{"formula": "methylated a-SiO2 slab modeling SiOCH, bearing 2.8 Si-CH3 groups and 1.4 OH groups per nm²", "case": "reaction O-H* + Ru(tmm)(CO)3 → O-Ru(CO)3(tmm·H)* (Ru(tmm)(CO)3 = tricarbonyl(trimethylenemethane)ruthenium) at a full inhibitor layer of HCOOH (bound by HCOOH + OH* → CHO2* + H2O; 1.4 per nm²), less one molecule per cell,, A = 1.45 nm², P = 10 Pa", "xc": "transition-state theory on rev-vdW-DF2//r2SCAN+rVV10", "remark": "not checked against measurements; one patch of a glass that a learned potential made; the product can fall back, so it assumes a further step that takes 1 s; the slab may have a lower form; with estimated vibrations", "lg(r_net / s⁻¹) per site, competing pathways excluded, T = 150 °C": -29.0, "lg(r_net / s⁻¹) per site, competing pathways excluded, T = 250 °C": -26.1, "lg(r_net / s⁻¹) per site, competing pathways excluded, T = 350 °C": -24.1}